Computed values

| formula | space group | case | functional | surface energy σ [J/m2] |
|---|---|---|---|---|
| Re2VTa (331) | Fm-3m | - | DFT-r2SCAN | 3.63 |
| SiSF8 (210) | P-4 | - | r²SCAN+rVV10 | 0.04 |
| Al4Ga2Ru9Fe2Ta (001) | P-1 | - | DFT-r2SCAN | 2.65 |
| MgTiN2 | I-42d | (110) surface | r²SCAN+rVV10 | 2.11 |